## tungsten film strained to the in-plane lattice constant of bare cubic TaN(100)
RPBE results
remark: the same calculation in r2SCAN+rVV10 missed its lab check on wetting; depends on the slab's thickness, as the crystal is unstable; a soft, vacancy-free slab, unlike the real crystal; the slab's layers can slide, which moves energies by 0.2 eV
energy per atom to add ML 1, referenced to strain-free bulk metal (negative if wetting): 1.80 eV
surface energy change Δγ at 1 ML, with the film metal referenced to its bulk: 3.00 J m⁻²
first-layer binding energy per atom with respect to isolated gas-phase atoms (positive if bound): 5.86 eV

## pseudomorphic Cu overlayer on TiN(111) with a complete O layer occupying the next N lattice sites
rev-vdW-DF2 results
remark: the same calculation in r2SCAN+rVV10 missed its lab check on wetting; an idealized termination
energy per atom to add ML 1, referenced to strain-free bulk metal (negative if wetting): 1.24 eV
formation energy per atom of monolayer 2 relative to the unstrained bulk metal: 0.01 eV
formation energy per atom of monolayer 3 relative to the unstrained bulk metal: 0.29 eV
surface energy change Δγ at 1 ML, with the film metal referenced to its bulk: 2.58 J m⁻²
first-layer binding energy per atom with respect to isolated gas-phase atoms (positive if bound): 2.36 eV

## epitaxial Ta strained to the in-plane lattice of Pt(111)
rev-vdW-DF2 results
remark: the same calculation in r2SCAN+rVV10 missed its lab check on wetting
energy per atom to add ML 1, referenced to strain-free bulk metal (negative if wetting): -0.04 eV
formation energy per atom of monolayer 2 relative to the unstrained bulk metal: -0.06 eV
formation energy per atom of monolayer 3 relative to the unstrained bulk metal: 0.23 eV
surface energy change Δγ at 1 ML, with the film metal referenced to its bulk: -0.10 J m⁻²
first-layer binding energy per atom with respect to isolated gas-phase atoms (positive if bound): 8.30 eV
energy per atom to bury the first monolayer beneath the top substrate layer: -1.43 eV

## epitaxial Zr strained to the in-plane lattice of Ta(100)
rev-vdW-DF2 results
remark: the same calculation in r2SCAN+rVV10 missed its lab check on wetting
energy per atom to add ML 1, referenced to strain-free bulk metal (negative if wetting): -0.76 eV
formation energy per atom of monolayer 2 relative to the unstrained bulk metal: 0.27 eV
formation energy per atom of monolayer 3 relative to the unstrained bulk metal: 0.01 eV
surface energy change Δγ at 1 ML, with the film metal referenced to its bulk: -1.12 J m⁻²
first-layer binding energy per atom with respect to isolated gas-phase atoms (positive if bound): 7.12 eV
energy per atom to bury the first monolayer beneath the top substrate layer: 1.36 eV

## epitaxial Re strained to the in-plane lattice of Cu(111)
r2SCAN+rVV10 results
remark: this method missed its lab check on wetting
energy per atom to add ML 1, referenced to strain-free bulk metal (negative if wetting): 1.18 eV
formation energy per atom of monolayer 2 relative to the unstrained bulk metal: 0.75 eV
formation energy per atom of monolayer 3 relative to the unstrained bulk metal: 0.72 eV
surface energy change Δγ at 1 ML, with the film metal referenced to its bulk: 3.45 J m⁻²
first-layer binding energy per atom with respect to isolated gas-phase atoms (positive if bound): 6.78 eV
energy per atom to bury the first monolayer beneath the top substrate layer: 0.02 eV

## pseudomorphic Re on monolayer MoS2
rev-vdW-DF2 results
remark: the same calculation in r2SCAN+rVV10 missed its lab check on wetting
energy per atom to add ML 1, referenced to strain-free bulk metal (negative if wetting): 3.53 eV
formation energy per atom of monolayer 2 relative to the unstrained bulk metal: -0.30 eV
formation energy per atom of monolayer 3 relative to the unstrained bulk metal: 0.91 eV
surface energy change Δγ at 1 ML, with the film metal referenced to its bulk: 6.50 J m⁻²
first-layer binding energy per atom with respect to isolated gas-phase atoms (positive if bound): 4.55 eV

## epitaxial Cu strained to the in-plane lattice of Fe(110)
RPBE results
remark: the same calculation in r2SCAN+rVV10 missed its lab check on wetting
energy per atom to add ML 1, referenced to strain-free bulk metal (negative if wetting): -0.17 eV
formation energy per atom of monolayer 2 relative to the unstrained bulk metal: -0.01 eV
formation energy per atom of monolayer 3 relative to the unstrained bulk metal: 0.05 eV
surface energy change Δγ at 1 ML, with the film metal referenced to its bulk: -0.48 J m⁻²
first-layer binding energy per atom with respect to isolated gas-phase atoms (positive if bound): 3.21 eV
energy per atom to bury the first monolayer beneath the top substrate layer: 0.49 eV

## epitaxial Al strained to the in-plane lattice of Os(0001)
rev-vdW-DF2 results
remark: the same calculation in r2SCAN+rVV10 missed its lab check on wetting
energy per atom to add ML 1, referenced to strain-free bulk metal (negative if wetting): -0.97 eV
formation energy per atom of monolayer 2 relative to the unstrained bulk metal: -0.23 eV
formation energy per atom of monolayer 3 relative to the unstrained bulk metal: 0.14 eV
surface energy change Δγ at 1 ML, with the film metal referenced to its bulk: -2.37 J m⁻²
first-layer binding energy per atom with respect to isolated gas-phase atoms (positive if bound): 4.31 eV
energy per atom to bury the first monolayer beneath the top substrate layer: 0.34 eV

## epitaxial Au strained to the in-plane lattice of Rh(111)
PBEsol results
remark: the same calculation in r2SCAN+rVV10 missed its lab check on wetting
energy per atom to add ML 1, referenced to strain-free bulk metal (negative if wetting): -0.31 eV
formation energy per atom of monolayer 2 relative to the unstrained bulk metal: 0.09 eV
formation energy per atom of monolayer 3 relative to the unstrained bulk metal: 0.16 eV
surface energy change Δγ at 1 ML, with the film metal referenced to its bulk: -0.80 J m⁻²
first-layer binding energy per atom with respect to isolated gas-phase atoms (positive if bound): 4.04 eV
energy per atom to bury the first monolayer beneath the top substrate layer: 0.90 eV

## epitaxial Ti strained to the in-plane lattice of Ta(110)
PBEsol results
remark: the same calculation in r2SCAN+rVV10 missed its lab check on wetting
energy per atom to add ML 1, referenced to strain-free bulk metal (negative if wetting): -0.22 eV
formation energy per atom of monolayer 2 relative to the unstrained bulk metal: 0.02 eV
formation energy per atom of monolayer 3 relative to the unstrained bulk metal: 0.06 eV
surface energy change Δγ at 1 ML, with the film metal referenced to its bulk: -0.47 J m⁻²
first-layer binding energy per atom with respect to isolated gas-phase atoms (positive if bound): 6.05 eV

## epitaxial Rh strained to the in-plane lattice of Mo(100)
PBEsol results
remark: the same calculation in r2SCAN+rVV10 missed its lab check on wetting
energy per atom to add ML 1, referenced to strain-free bulk metal (negative if wetting): -0.73 eV
surface energy change Δγ at 1 ML, with the film metal referenced to its bulk: -1.19 J m⁻²
first-layer binding energy per atom with respect to isolated gas-phase atoms (positive if bound): 7.40 eV
energy per atom to bury the first monolayer beneath the top substrate layer: 1.17 eV

## epitaxial Ni strained to the in-plane lattice of Al(100)
RPBE results
remark: the same calculation in r2SCAN+rVV10 missed its lab check on wetting
energy per atom to add ML 1, referenced to strain-free bulk metal (negative if wetting): -0.28 eV
formation energy per atom of monolayer 2 relative to the unstrained bulk metal: 0.38 eV
formation energy per atom of monolayer 3 relative to the unstrained bulk metal: 0.00 eV
surface energy change Δγ at 1 ML, with the film metal referenced to its bulk: -0.55 J m⁻²
first-layer binding energy per atom with respect to isolated gas-phase atoms (positive if bound): 4.42 eV
energy per atom to bury the first monolayer beneath the top substrate layer: -0.76 eV